{"formula": "a-InGaZnO₄", "case": "O atom (bonded to 2 In and 1 Ga; 3.98 Å from the defect) at interstitial H (charge +1; as a hydroxyl; nearest metals Ga at 2.3 Å, In at 2.7 Å, In at 2.8 Å, Ga at 2.8 Å and In at 3.0 Å)", "xc": "HSE06 on r²SCAN geometries", "remark": "such values missed their lab check; a learned potential made the glass; the sign means little, as η is near 1", "C_Q (e²qQ/h) of ¹⁷O [MHz]": 3.84}
{"formula": "amorphous GaZnO_x (Ga/Zn = 5/1)", "case": "O atom (bonded to 3 Ga at 1.84 to 2.02 Å), quenched structure 2, no defects", "xc": "LAK on r²SCAN geometries", "remark": "such values missed their lab check; a learned potential made the glass", "C_Q (e²qQ/h) of ¹⁷O [MHz]": 5.20}
{"formula": "amorphous indium gallium zinc oxide with an atomic ratio of In:Ga:Zn = 5:1:6", "case": "O atom (bonded to 2 In and 1 Zn; 2.86 Å from the defect) at interstitial H (charge -1; as a hydroxyl; nearest metals In at 2.6 Å, Zn at 2.6 Å, In at 2.7 Å, Zn at 2.7 Å and In at 2.8 Å)", "xc": "HSE06 on r²SCAN geometries", "remark": "such values missed their lab check; a learned potential made the glass; the structure isn't a minimum in HSE06; it may ionize in a larger cell; metals trap two of the electrons, and in HSE06 such forms are almost never as stable as charge +1", "C_Q (e²qQ/h) of ¹⁷O [MHz]": 4.86}